Calculated properties

WNiIrRh [I-4m2] by PET-OMat-S (machine-learned potential) => incompressibility 288 GPa
TaNb2W3 [P4/mmm] by PET-OMAD-S (machine-learned potential) => average volume per atom 16.5 Å3/atom
KLiO [Cmce] by GGA-PBEsol => lowest zone-centre optic mode frequency (negative when imaginary) -25.94 1/cm, relative permittivity ε_r (electronic contribution, averaged over directions) 3.087, n_∞ (orientational average) 1.757
LaLuZrGa2 [I-4m2], at 2 GPa by PET-OMat-S (machine-learned potential) (remark: without LO-TO splitting) => ω_max(Γ) 217 1/cm
LiRhF6 [R-3] by GGA-PBEsol => ΔE_f -1.83 eV per atom
ZnGaAlSeS2Te [P1] by HISS => incompressibility 48 GPa
FrLaO2 [P63/mmc], on the lattice of FrYO2 by r2SCAN meta-GGA (remark: without LO-TO splitting) => ω_max(Γ) 492 1/cm
rhombohedral dibismuth triselenide, under uniaxial strain of -1.2% in the [11-20] direction by r2SCAN+D3(BJ) => elastic strain energy 0.870 meV per atom, uniaxial stress (+ tensile, − compressive) -0.802 GPa
CuAuC8N6 [Cm] by HSE06+D3 => mean Cu–neighbor distance (3 nearest neighbors) 1.910 Å, mean Au–neighbor distance (3 nearest neighbors) 2.138 Å
Pd2CuAl [Fmmm] by HISS => average volume per atom 13.6 Å3/atom
LaRh2B2P [I4/mmm] by MACE-MPA-0 (machine-learned potential) => ΔE_f -0.69 eV per atom
KRhSe2 [R-3m] by revTPSS => hole effective mass m_h* harmonically averaged over directions 1.243 m_e
Sr2CuZnO4 [P4/mmm], -1% biaxial strain in the (001) plane by r2SCAN+D4 => D(E) averaged from about 0.2 eV below to about 0.2 eV above E_F 0.095 states/eV per atom, elastic strain energy 2.216 meV per atom, average in-plane normal stress (+ tensile, − compressive) -2.317 GPa
Y2CuAgSn [Amm2], at 6 GPa by HSE06 hybrid DFT (remark: without LO-TO splitting) => ω_max(Γ) 204 1/cm
VMn3Sn2C2 [P3m1] by r2SCAN meta-GGA => magnetic moment 0.94 μB/atom
In6P3Sb2As [C2/m] by DFT-LDA (remark: doubtful: it includes the strain energy of another functional's geometry) => ΔE_f -0.02 eV per atom